orthorhombic MnFe₃ (Cmmm, no. 65)
functional: r2SCAN
average DOS within approximately ±0.2 eV of the Fermi level: 0.646 states/eV per atom
mean Fermi speed: 3.713 10⁵ m/s
spin polarisation in the vicinity of the Fermi level: 34.19 %
maximum site-projected spin moment: 2.519 μ_B

orthorhombic Si₂GeO₆ (C222, no. 21)
functional: r2SCANh
computed lowest direct band-gap energy E_dir: 6.287 eV

Zr4AlN3 (P63/mmc)
functional: LDA
average DOS within approximately ±0.4 eV of the Fermi level: 0.272 states/eV per atom

rhombohedral ordered Li₀.₅Na₀.₅Cl₀.₅Br₀.₅ (R3m, no. 160), +3% (0001) biaxial strain
functional: r2SCAN
relative permittivity εr (electronic contribution, averaged over directions): 2.696

trigonal ordered Ge₀.₇₅Si₀.₂₅ (P3m1, no. 156), -1.5% (0001) biaxial strain
functional: r2SCAN
frequency of the lowest Γ-point optical mode (negative values denote imaginary frequencies): 52.90 cm^-1

WMoTe4 (P-6m2), +4.5% biaxial strain in the (0001) plane
functional: PBEsol
computed energy gap: 0.28 eV

monoclinic K₂BaSnO₄ (C2/m, no. 12), +3.6% (100) biaxial strain
functional: LAK
computed energy gap: 1.91 eV

rhombohedral Rb₂TeCl₃Br₃ (R3m, no. 160), +4.5% strain applied along the [112̄0] axis
functional: PBEsol
harmonic mean of the directional hole effective masses: 1.638 m_e
elastic strain energy: 2.429 meV atom⁻¹
tension-positive uniaxial stress: 0.518 GPa

tetragonal NbZrCrN₃ (I4mm, no. 107), +1% (001) biaxial strain
functional: PBE
remark: doubtful: differences from other cells or methods may come from unequal k-meshes, smearings or other settings
maximum site-projected spin moment: 2.222 μ_B

tetragonal ordered Rb₀.₅K₀.₅Cl (P4/mmm, no. 123), +0.5% strain applied along the [100] axis
functional: r2SCAN
low-frequency dielectric constant: 5.1

tetragonal Ti₇C₃N₄ (I4mm, no. 107), +2% (001) biaxial strain
functional: PBEsol
average DOS within approximately ±0.4 eV of the Fermi level: 0.333 states/eV per atom
elastic strain energy: 14.65 meV atom⁻¹
half-trace of the in-plane stress tensor (compression negative): 11.84 GPa

hexagonal MoReS₄ (P6̄m2, no. 187), pressurized to 2 GPa
functional: PBE+D3(BJ)
volumetric strain: -3.343 %